{"formula": "GaCuI₄", "sg": "P2/m, monoclinic", "xc": "PBE+D3(BJ)", "remark": "without LO-TO splitting", "highest phonon wavenumber at q = 0 (without LO–TO splitting) [1/cm]": 153}
{"formula": "MoTiC", "sg": "R3m, rhombohedral", "xc": "SevenNet-0 (machine-learned potential)", "remark": "without LO-TO splitting", "highest phonon wavenumber at q = 0 (without LO–TO splitting) [1/cm]": 562}
{"formula": "manganese selenide", "sg": "Fm3̄m, cubic", "case": "at the lattice parameters of MnS", "xc": "DFT-PBE", "remark": "without LO-TO splitting", "highest phonon wavenumber at q = 0 (without LO–TO splitting) [1/cm]": 226}
{"formula": "ordered Cd₀.₅Zn₀.₅O", "sg": "P3m1, trigonal", "case": "pressurized to 20 GPa", "xc": "AM05", "remark": "without LO-TO splitting", "highest phonon wavenumber at q = 0 (without LO–TO splitting) [1/cm]": 667}
{"formula": "Mg₂GeSiN₄", "sg": "Pc, monoclinic", "case": "pressurized to 5 GPa", "xc": "DFT-r2SCAN", "remark": "without LO-TO splitting", "highest phonon wavenumber at q = 0 (without LO–TO splitting) [1/cm]": 919}
{"formula": "K2NiO2", "sg": "I4/mmm", "case": "-2.4% biaxial strain in the (001) plane", "xc": "SevenNet-l3i5 (machine-learned potential)", "remark": "without LO-TO splitting", "highest phonon wavenumber at q = 0 (without LO–TO splitting) [1/cm]": 834}
{"formula": "Sn₂CuAuAg₄", "sg": "Amm2, orthorhombic", "xc": "PET-OMat-S (machine-learned potential)", "remark": "without LO-TO splitting", "highest phonon wavenumber at q = 0 (without LO–TO splitting) [1/cm]": 143}
{"formula": "ordered Si₀.₅Ge₀.₂₅Sn₀.₂₅", "sg": "P3m1, trigonal", "case": "-3% isotropic strain within the (0001) plane", "xc": "GFN1-xTB (tight binding)", "remark": "without LO-TO splitting", "highest phonon wavenumber at q = 0 (without LO–TO splitting) [1/cm]": 386}
{"formula": "CaF2-type nickel disilicide", "case": "+2.4% isotropic strain within the (001) plane", "xc": "GFN1-xTB (tight binding)", "remark": "without LO-TO splitting", "highest phonon wavenumber at q = 0 (without LO–TO splitting) [1/cm]": 252}
{"formula": "CuAu₃", "sg": "Pm3̄m, cubic", "case": "+0.5% isotropic strain within the (001) plane", "xc": "EAM (force field)", "remark": "without LO-TO splitting", "highest phonon wavenumber at q = 0 (without LO–TO splitting) [1/cm]": 155}
{"formula": "Cr₇Mo₆", "sg": "R3̄m, rhombohedral", "xc": "DFT-PBE", "remark": "without LO-TO splitting", "highest phonon wavenumber at q = 0 (without LO–TO splitting) [1/cm]": 386}
{"formula": "CuZr2", "sg": "I4/mmm", "xc": "PET-OMat-S (machine-learned potential)", "remark": "without LO-TO splitting", "highest phonon wavenumber at q = 0 (without LO–TO splitting) [1/cm]": 204}
{"formula": "MgCd2SSe2", "sg": "P-3m1", "case": "on the lattice of MgPb2SSe2", "xc": "PET-OMat-S (machine-learned potential)", "remark": "without LO-TO splitting", "highest phonon wavenumber at q = 0 (without LO–TO splitting) [1/cm]": 209}
{"formula": "VGeSi", "sg": "I4mm, tetragonal", "xc": "PET-MAD-S 1.6 (machine-learned potential)", "remark": "without LO-TO splitting", "highest phonon wavenumber at q = 0 (without LO–TO splitting) [1/cm]": 332}
{"formula": "LaYAl2O6", "sg": "P-3m1", "xc": "DFT-PBE", "remark": "without LO-TO splitting", "highest phonon wavenumber at q = 0 (without LO–TO splitting) [1/cm]": 856}
{"formula": "ordered Mg₀.₅Zn₀.₅F₂", "sg": "Cmmm, orthorhombic", "case": "shear strain of +1.5% between the [010] and [001] directions", "xc": "DFT-PBE", "remark": "without LO-TO splitting", "highest phonon wavenumber at q = 0 (without LO–TO splitting) [1/cm]": 492}